Computed values

With DFT-r2SCAN, we obtain for an O atom (bonded to 4 In; 2.59 Å from the defect) at an O vacancy (charge +2; the missing O was bonded to 3 In; nearest metals In at 2.4 Å, In at 2.6 Å, In at 2.9 Å, Zn at 3.1 Å and In at 4.0 Å) in a-InGaZnO4 at a low density of 4.75 g/cm³ (remark: not checked against measurements; a learned potential made the glass; without the cell's charged background, about 0.2 eV higher per unit of positive charge; with the core hole its sign may differ) an initial-state O 1s binding-energy shift (relative to its element's mean in the defect-free film) of 0.39 eV and an initial-state O 1s binding-energy shift (relative to the same atom without the defect) of 0.28 eV.